DFT results

According to PET-OMat-S (machine-learned potential), tetragonal barium copper zinc germanide BaCuZnGe2 in I-4m2, #119 has an elastic stiffness c44 of 16.95 GPa, a ν (Hill average) of 0.319, a polycrystalline longitudinal elastic wave velocity v_l of 3.737 km/s, an isotropic aggregate V_S of 1.928 km/s and a θ_D^el of 231.9 K.